{"formula": "LaY₂NbO₇", "sg": "No. 63", "xc": "SevenNet-0 (machine-learned potential)", "remark": "doubtful: the cell and its end members may not have kept one structure", "energy relative to the composition-weighted average of La₃NbO₇ and Y₃NbO₇ in their Cmcm forms [meV per atom]": -25.38}
{"formula": "La₂YNbO₇", "sg": "No. 40", "xc": "WC", "remark": "doubtful: it includes the strain energy of another functional's geometry", "energy relative to the composition-weighted average of La₃NbO₇ and Y₃NbO₇ in their Cmcm forms [meV per atom]": -14.05}